Simulation summary

| compound | space group | functional | remark | result |
|---|---|---|---|---|
| Ba2ZnV2O8 | P21/c | r²SCAN | - | static dielectric constant 11 |
| orthorhombic Nd₂TiO₅ | - | r²SCAN | - | rms displacement at 298 K (Nd, a) 0.070 Å; rms displacement at 298 K (Nd, b) 0.061 Å; rms displacement at 298 K (Nd, c) 0.070 Å; rms displacement at 298 K (Ti, a) 0.062 Å; rms displacement at 298 K (Ti, b) 0.068 Å; rms displacement at 298 K (Ti, c) 0.063 Å |
| tetragonal Mg₂CoH₅ | - | HSE06 + SOC | - | undoped conductivity over relaxation time (a, 900 K) 0.0024 ×10¹⁸ per Ω m s; undoped conductivity over relaxation time (c, 900 K) 0.0031 ×10¹⁸ per Ω m s |
| NbSe₂Br₂ | P1̄, No. 2 | r2SCAN + SOC | The undoped crystal's own electrons and holes change the coefficient by 10 μV/K or more up to 10¹⁸ per cm³ at 900 K, and the second set's often at heavier doping and lower temperature too. Those values hang on the gap, and on giving electrons and holes the same relaxation time. r2SCAN usually makes a gap too narrow. HSE06 gives these bands a gap of 1.84 eV | undoped Seebeck coefficient with scattering by density of states (600 K) -442 μV/K; undoped Seebeck coefficient with scattering by density of states (900 K) -328 μV/K |